triclinic Re$_2$Na$_7$N$_7$ (space group P1)
functional: r²SCAN
density: 3.93 g/cm³
energy above competing phases: 28 meV/atom
cohesive energy: 3.92 eV/atom

orthorhombic VTaB$_4$ (space group Immm)
functional: PBE
density: 8.84 g/cm³
cohesive energy: 7.11 eV/atom
states at Fermi level: 0.42 per eV per atom

orthorhombic AgLuSe$_2$ (space group P2$_1$2$_1$2$_1$)
functional: r2SCAN+D4
density: 7.75 g/cm³
energy above competing phases: 8 meV/atom
experiment: density = 7.64 g/cm³ (orthorhombic, AgErSe2 type, X-ray density)

orthorhombic ordered Cs$_{0.75}$Li$_{0.25}$Ge (space group Cmcm)
functional: r²SCAN
density: 3.81 g/cm³
energy above competing phases: 22 meV/atom
cohesive energy: 2.71 eV/atom

cubic VMnSe$_2$ (space group Fd$\bar{3}$m)
functional: r²SCAN
density: 5.65 g/cm³
energy above competing phases: 68 meV/atom
cohesive energy: 4.17 eV/atom

orthorhombic Mn$_5$Co$_3$Li$_2$Se$_{10}$ (space group C222)
functional: r²SCAN
density: 4.52 g/cm³
energy above competing phases: 54 meV/atom
cohesive energy: 3.69 eV/atom
states at Fermi level: 0.36 per eV per atom

monoclinic TaNaF$_4$ (space group P2$_1$/c)
functional: r2SCAN+rVV10
density: 5.67 g/cm³
energy above competing phases: 338 meV/atom
cohesive energy: 5.04 eV/atom

C15b Ni$_4$MgGd
functional: r²SCAN
density: 8.19 g/cm³
energy above competing phases: -38 meV/atom
cohesive energy: 4.37 eV/atom
states at Fermi level: 0.51 per eV per atom

YZnInS4 (space group Imma)
functional: r2SCAN+rVV10
density: 4.17 g/cm³
energy above competing phases: 126 meV/atom
cohesive energy: 4.30 eV/atom

tetragonal HgAgCs$_2$F$_6$ (space group I4/mmm)
functional: r2SCAN+rVV10
density: 6.21 g/cm³
energy above competing phases: 5 meV/atom
cohesive energy: 3.26 eV/atom

ZrCd (space group P4/mmm)
functional: r²SCAN
density: 7.83 g/cm³
energy above competing phases: -14 meV/atom
cohesive energy: 3.53 eV/atom
states at Fermi level: 0.58 per eV per atom

rhombohedral MnCa$_4$O$_5$ (space group R$\bar{3}$m)
functional: r²SCAN
density: 3.73 g/cm³
energy above competing phases: 25 meV/atom
cohesive energy: 5.51 eV/atom

hexagonal Co$_3$Mo$_3$Ge$_2$P (space group P$\bar{6}$2m)
functional: PBE
density: 9.02 g/cm³
energy above competing phases: 42 meV/atom
cohesive energy: 5.27 eV/atom
states at Fermi level: 0.95 per eV per atom

NaAuTe (space group P63/mmc)
functional: HSE06+D3
density: 8.13 g/cm³
energy above competing phases: -11 meV/atom

orthorhombic Sc$_2$CF$_2$ (space group Pmmn)
functional: r2SCAN+rVV10
density: 3.61 g/cm³
energy above competing phases: 66 meV/atom
cohesive energy: 6.25 eV/atom

corundum-type Mg4Ta2O9 (space group P-3c1)
functional: r²SCAN
density: 6.20 g/cm³
cohesive energy: 6.32 eV/atom

tetragonal AlAgSiS$_4$ (space group I$\bar{4}$)
functional: r²SCAN
density: 3.23 g/cm³
energy above competing phases: 10 meV/atom
cohesive energy: 4.11 eV/atom

trigonal Eu$_3$BrCl$_5$ (space group P3m1)
functional: r2SCAN+rVV10
density: 4.67 g/cm³
energy above competing phases: 44 meV/atom
cohesive energy: 4.41 eV/atom

Sm2Rh7 (space group R-3m)
functional: PBE
density: 10.68 g/cm³
energy above competing phases: 18 meV/atom
states at Fermi level: 1.06 per eV per atom

trigonal BiYTeS$_2$ (space group P3m1)
functional: r2SCAN+rVV10
density: 5.75 g/cm³
cohesive energy: 4.43 eV/atom

cubic RhBaCsH$_6$ (space group F$\bar{4}$3m)
functional: r²SCAN
density: 4.29 g/cm³
energy above competing phases: 7 meV/atom
cohesive energy: 2.98 eV/atom

monoclinic BaAgC$_3$N$_3$ (space group P2$_1$/m)
functional: r²SCAN
density: 3.23 g/cm³
cohesive energy: 5.42 eV/atom

rhombohedral Sn$_{11}$Pb$_6$Ca$_2$O$_{30}$ (space group R$\bar{3}$)
functional: r2SCAN+rVV10
density: 6.67 g/cm³
energy above competing phases: 79 meV/atom
cohesive energy: 4.83 eV/atom

tetragonal RaO$_2$ (space group I4/mmm)
functional: r²SCAN
density: 7.89 g/cm³
energy above competing phases: -202 meV/atom
cohesive energy: 4.35 eV/atom

tetragonal Cd$_6$Ba$_2$Na (space group I4$_1$/amd)
functional: r²SCAN
density: 6.21 g/cm³
cohesive energy: 1.55 eV/atom
states at Fermi level: 0.59 per eV per atom

orthorhombic Cd$_2$Hg$_5$Se$_2$I$_{10}$ (space group Amm2)
functional: PBE
density: 3.08 g/cm³
energy above competing phases: 28 meV/atom
cohesive energy: 1.46 eV/atom

HoMgPdH (space group P-62m)
functional: r²SCAN
density: 7.61 g/cm³
states at Fermi level: 0.422 per eV per atom

cubic Mo$_3$Sb (space group Pm$\bar{3}$n)
functional: r²SCAN
density: 10.31 g/cm³
energy above competing phases: 103 meV/atom
cohesive energy: 4.76 eV/atom
states at Fermi level: 0.58 per eV per atom

orthorhombic AgCsO (space group Cmcm)
functional: r2SCAN+rVV10
density: 5.63 g/cm³
energy above competing phases: 94 meV/atom
cohesive energy: 3.06 eV/atom
experiment: AgCsO (KAgO type, I-4): density = 5.26 g/cm³ (X-ray density)

monoclinic NiK$_2$O$_3$ (space group C2/m)
functional: r²SCAN
density: 2.72 g/cm³
energy above competing phases: 87 meV/atom
cohesive energy: 3.69 eV/atom

ThUAs2 (space group R-3m)
functional: r²SCAN
density: 9.73 g/cm³
energy above competing phases: 13 meV/atom
cohesive energy: 5.68 eV/atom
states at Fermi level: 0.76 per eV per atom

monoclinic FeB$_2$O$_3$F$_2$ (space group P2/c)
functional: r2SCAN+U
density: 3.51 g/cm³
energy above competing phases: 86 meV/atom